Calculated properties

Formula, Space group, System, Theory, Remark, Theoretical band gap [eV]
vanadium molybdenum tantalum oxide (VMoTaO6), P-421m, -, HSE12, doubtful, 0.50
PdAu8 intermetallic, -, "(110) slab, about 12 Å thick ({100} on the underlying cubic axes), with Pt for the outermost Au", SOGGA, -, 0.00